Al on Ta's site in a stack of monoclinic HfO2(001) between TaN(001) electrodes (in the electrode's outer plane at interface 1, at a site bonded to 4 N + 1 O, 7.5×10¹³ per cm²) was studied in r²SCAN (remark: one site in one model), where its length of the shortest bond formed by the Al atom, with O equals 1.81 angstrom and its atoms-in-molecules (AIM) net charge on the aluminum atom equals 2.48 e.
the reaction H2* + F* → HF* + H* on Mo/N-terminated β-Mo2N(001) was studied in rev-vdW-DF2 (remark: this method missed its lab check), where its E_act vs. separately adsorbed reactants equals 1.18 eV.
atomic N adsorbed on bare β-Si₃N₄(0001) (surface coverage 0.67 /nm²) was studied in r²SCAN+rVV10 (remark: the surface is metastable, as it has a lower form), where its net QTAIM charge of the adsorbate equals -0.59 e, its vacuum level shift ΔE_vac due to adsorption equals 0.04 eV and its absolute value of the Hirshfeld magnetic moment on the adsorbate equals 0.01 μ_B.
The Al_Si–Hᵢ center in sinoite (disilicon dinitride oxide) (charge -1, spin 1/2, about C1 symmetry, nucleus: Si with 1 O at 1.62 Å and 3 N at 1.71 to 1.73 Å, 2.89 Å from the atom with the most spin) was studied in r²SCAN on HSE06 geometries (remark: this charge is never the stable one), where its N↑ − N↓ in the atom's Voronoi cell equals -0.001 electrons.
Within HSE06, regular network Ga-O bond near the interface of a-InGa₃Zn₂O₈ with an a-HfO₂ overlayer (2.2 Å into the amorphous InGa3Zn2O8 from interface 1, total charge 0, reaction: Ga-O + HF → Ga-F + H-O) (remark: one path at one site in one model; the bonds that change differ from those named; an end point may not be fully relaxed; more than one step, with one saddle converged; not checked against measurements) is found to have an energy of the transition state with respect to the neutral site plus free HF of 0.74 eV.
Within ωB97M-V//ωB97X-D3(BJ), the gas-phase dissociation Sb(iPr)Cl2⁺ → Sb(iPr)Cl + Cl⁺ (remark: not checked against measurements) is found to have a dissociation energy (T = 0 K) of 7.72 eV.
the reaction SiH2OCH(CH3)2* → CH3CH(CH3)O* + SiH2* on C54-TiSi2(131) was studied in non-spin-polarized r²SCAN+rVV10//rev-vdW-DF2 in VASP (remark: the same calculation in rev-vdW-DF2 missed its lab check; these minima needn't be the lowest), where its forward activation energy from the local minimum immediately preceding the transition state equals 0.262 eV and its barrier of the reverse reaction from the nearest minimum on the product side of the transition state equals 0.408 eV.
wurtzite Al0.75Sc0.25N with Ca on 4.17% of the cation sites and O on 4.17% of the anion sites (stress-free, one quasi-random Al34Sc12Ca2N46O2 cell, single domain) was studied in LDA (remark: not checked against measurements), where its piezoelectric stress constant e33 equals 2.51 C m⁻², its piezoelectric stress constant e31 equals -0.78 C m⁻², its piezoelectric stress constant e15 equals -0.32 C m⁻² and its e31,eff of a substrate-clamped thin film equals -2.33 C m⁻².